DFT results

MACE-MPA-0 (machine-learned potential) gives Al1 In1 N2 [P3m1] (uniaxially strained by +1.5% along [0001]) a lowest optical phonon at the zone centre (negative if imaginary) of 138.7 cm⁻¹. DFT (PBE) gives Ga4PAs2Sb [Pmm2] a lowest optical phonon at the zone centre (negative if imaginary) of 56.31 cm⁻¹. DFT-LDA predicts that Ba2ZrSnO6 [P4/mmm] has a lowest optical phonon at the zone centre (negative if imaginary) of 94.40 cm⁻¹. PET-OMat-S (machine-learned potential) predicts that Cu1 O1 Se1 V1 [Pmm2] (remark: doubtful: it relaxed to a cell whose proportions differ from the given one's by over 8%) has a lowest optical phonon at the zone centre (negative if imaginary) of 74.71 cm⁻¹.